orthorhombic Ca3Ga5 (Cmcm, No. 63) (r2SCAN structure, axes a < b < c) was studied in r²SCAN + spin-orbit coupling + Boltzmann transport with a constant relaxation time (remark: the same calculation in r2SCAN missed its lab check on Hall coefficients for a constant mean free path; so anisotropic that a polycrystal's value can lie far from the mean), where its ordinary Hall coefficient R0 at 295 K in a weak field parallel to a (negative for electron-like carriers) equals -3.91 ×10⁻¹⁰ m³/C, its ordinary Hall coefficient for B ∥ b and ωcτ ≪ 1 at 295 K (RH < 0 for electrons) equals 7.32 ×10⁻¹⁰ m³/C, its ordinary weak-field Hall coefficient at 295 K with the field along the c axis (negative for electron-like carriers) equals 10.5 ×10⁻¹⁰ m³/C and its orientation-averaged normal Hall coefficient at 295 K (low field, negative for n-type conduction) equals 4.62 ×10⁻¹⁰ m³/C.

Within a collision-limit estimate on PBE0-D3(BJ), the gas-phase reaction AsCl2 → AsCl + Cl (remark: not checked against measurements) is found to have an upper-limit estimate of log10(k∞ / s⁻¹) at T = 200 °C of -18.8, an upper-limit estimate of log10(k∞ / s⁻¹) at T = 300 °C of -12.8 and an upper-limit estimate of log10(k∞ / s⁻¹) at T = 400 °C of -8.6.

initially bare AlN(10-10), after adsorbing 6.5 H per nm² (0.93 nm² cell) was studied in r²SCAN+rVV10 (remark: from a provisional projection), where its mean ICOHP per H–Al bond, added H with 1 Al neighbours equals -5.67 eV and its ICOBI_avg (H–Al) for added H with 1 H–Al bonds equals 0.83.

F2 adsorbed on a free monolayer of WSe2 (coverage 0.66 per nm², reacted: split into 2 × F (on Se), 1 F-F bond opened) was studied in ωB97M-V//r²SCAN+rVV10 (remark: not checked against measurements), where its E_ads for reactive adsorption from the gas phase (negative if exothermic) equals -1.68 eV.